| Compound | System | Theory | Remark | Thermodynamic threshold (T = 0 K) [eV] |
|---|---|---|---|---|
| gas-phase dissociative electron attachment e⁻ + MnCp2 → MnCp + Cp⁻ | - | PBE0-D3(BJ)//ωB97X-D3(BJ) | not checked against measurements; a ground state's spin is unsure | 0.77 |
| the gas-phase dissociative ionization e⁻ + SiF2(NEtMe) → SiF2⁺ + NEtMe + 2 e⁻ | - | ωB97M-V//ωB97X-D3(BJ) | not checked against measurements | 12.61 |
| the gas-phase dissociative ionization e⁻ + HfFCl3 → HfFCl2 + Cl⁺ + 2 e⁻ | - | r2SCAN-D4//ωB97X-D3(BJ) | not checked against measurements | 18.29 |
| the gas-phase dissociative ionization e⁻ + HOCO → C(OH)⁺ + O + 2 e⁻ | parent molecule: hydroxyformyl radical | PBE0-D3(BJ)//ωB97X-D3(BJ) | not checked against measurements | 14.86 |
| gas-phase dissociative ionization e⁻ + IrCp(CO)(NCMe) → Ir(CO)(NCMe) + Cp⁺ + 2 e⁻ | NCMe: acetonitrile | PBE0-D3(BJ)//ωB97X-D3(BJ) | not checked against measurements | 11.37 |
| e + MnBr(CO)3 → CO + MnBr(CO)2+ + 2e (dissociative ionization, gas phase) | - | B2GP-PLYP-D3(BJ)//ωB97X-D3(BJ) | not checked against measurements | 8.44 |
| gas-phase ion-pair formation e⁻ + Hacnac → CH3NHC(CH2)CHC(O)CH3⁺ (rearranged) + H⁻ + e⁻ | parent molecule: 4-methylamino-3-penten-2-one | r2SCAN-D4//ωB97X-D3(BJ) | not checked against measurements | 10.15 |
| the gas-phase dissociative electron attachment e⁻ + ScCl2(NEtMe) → ScCl(NEtMe)⁻ (rearranged) + Cl | - | PBE0-D3(BJ)//ωB97X-D3(BJ) | not checked against measurements | 4.54 |
| dissociative attachment (e + NiO → Ni + O⁻, gas phase) | - | PBE0-D3(BJ)//ωB97X-D3(BJ) | not checked against measurements; the double hybrid and the other functionals disagree | 2.21 |
| loss of Br⁻ from BBr2 on gas-phase electron attachment to leave neutral BBr | - | CCSD(T)//ωB97X-D3(BJ) | not checked against measurements | -0.64 |
| the gas-phase dissociative ionization e⁻ + Mg(OEt) → Mg + OEt⁺ (rearranged) + 2 e⁻ | - | PBE0-D3(BJ)//ωB97X-D3(BJ) | not checked against measurements | 8.77 |
| the gas-phase dissociative ionization e⁻ + TaCl4(OAc) → TaCl3(OAc)⁺ + Cl + 2 e⁻ | - | PBE0-D3(BJ)//ωB97X-D3(BJ) | not checked against measurements | 10.52 |
| the gas-phase dissociative electron attachment e⁻ + MoCl3 → MoCl2⁻ + Cl | - | r2SCAN-D4//ωB97X-D3(BJ) | not checked against measurements | 1.71 |
| gas-phase dissociative electron attachment e⁻ + B(OiPr)2 → B(OiPr) + OiPr⁻ | - | r2SCAN-D4//ωB97X-D3(BJ) | not checked against measurements | 2.18 |
| gas-phase dissociative ionization e⁻ + Rh(allyl)3 → Rh(allyl)2 + allyl⁺ + 2 e⁻ | - | r2SCAN-D4//ωB97X-D3(BJ) | not checked against measurements | 10.21 |
| gas-phase ion-pair formation e⁻ + IrCp → Ir⁻ + Cp⁺ + e⁻ | - | PBE0-D3(BJ)//ωB97X-D3(BJ) | not checked against measurements | 9.74 |
| gas-phase dissociative electron attachment e⁻ + Hf(SMe)4 → Hf(SMe)3⁻ + SMe | - | PBE0-D3(BJ)//ωB97X-D3(BJ) | not checked against measurements; a ground state's spin is unsure | 3.28 |
| gas-phase electron-impact dissociative ionization e + SiCl2(NH3) → SiCl(NH3)⁺ + Cl + 2e | - | ωB97M-V//ωB97X-D3(BJ) | not checked against measurements | 10.57 |
| gas-phase dissociative electron attachment e⁻ + Ru(EtCp)Et(CO) → RuEt(CO)⁻ + EtCp | - | B2GP-PLYP-D3(BJ)//ωB97X-D3(BJ) | not checked against measurements; a ground state's spin is unsure | 3.17 |
| the gas-phase dissociative ionization e⁻ + Ni(CO)3(NMe3) → Ni(CO)2(NMe3) + CO⁺ + 2 e⁻ | - | B2GP-PLYP-D3(BJ)//ωB97X-D3(BJ) | not checked against measurements | 15.61 |
| GaH3⁻ formation through loss of neutral H2O in DEA to gaseous GaH3(OH2) | - | ωB97M-V//ωB97X-D3(BJ) | not checked against measurements | 0.21 |
| electron-induced heterolytic cleavage TeO3 → TeO2⁺ + O⁻ in the gas phase | - | CCSD(T)//ωB97X-D3(BJ) | not checked against measurements; spin-contaminated | 11.43 |
| MnO⁻ formation through loss of neutral OH in DEA to gaseous MnO(OH) | - | ωB97M-V//ωB97X-D3(BJ) | not checked against measurements; spin-contaminated | 2.27 |
| dissociative ionization channel Ni(allyl)(g) + e⁻ → Ni⁺(g) + allyl(g) + 2 e⁻ | - | r2SCAN-D4//ωB97X-D3(BJ) | not checked against measurements | 10.34 |
| FeBr(CO)2⁻ formation through loss of neutral CO in DEA to gaseous FeBr(CO)3 | - | PBE0-D3(BJ)//ωB97X-D3(BJ) | not checked against measurements; the double hybrid and the other functionals disagree; a ground state's spin is unsure | -1.29 |
| the gas-phase dissociative electron attachment e⁻ + EtNH2 → NHEt⁻ + H | parent molecule: ethylamine | ωB97M-V//ωB97X-D3(BJ) | not checked against measurements | 3.66 |
| gas-phase ion-pair formation e⁻ + SiMe2F(NHSiMe3) → SiMe2(NHSiMe3)⁺ + F⁻ + e⁻ | - | B2GP-PLYP-D3(BJ)//ωB97X-D3(BJ) | not checked against measurements | 8.91 |
| the gas-phase dissociative electron attachment e⁻ + IrO2Br2 → IrO2Br⁻ + Br | - | CCSD(T)//ωB97X-D3(BJ) | not checked against measurements; some of this molecule's thresholds have a large triples correction | -1.78 |
| gas-phase ion-pair formation e⁻ + GaMe2(SiMe3) → GaMe2⁺ + SiMe3⁻ + e⁻ | - | ωB97M-V//ωB97X-D3(BJ) | not checked against measurements | 7.94 |
| the gas-phase dissociative electron attachment e⁻ + HfCl3(O2CH) → HfCl2(O2CH)⁻ + Cl | - | ωB97M-V//ωB97X-D3(BJ) | not checked against measurements | 3.99 |
| gas-phase dissociative electron attachment e⁻ + ScMe3 → ScMe2⁻ + CH3 | - | PBE0-D3(BJ)//ωB97X-D3(BJ) | not checked against measurements | 2.14 |
| gas-phase dissociative ionization e⁻ + YH(OEt)2 → YH(OEt) + OEt⁺ (rearranged) + 2 e⁻ | - | PBE0-D3(BJ)//ωB97X-D3(BJ) | not checked against measurements | 11.06 |